Computed values

crystal  case  functional  narrowest O–Ti–O angle [°]  largest O–Ti–O bond angle [°]
gaseous TiCp(OMe)3  name: (cyclopentadienyl)trimethoxotitanium  ωB97X-D3(BJ)  101  106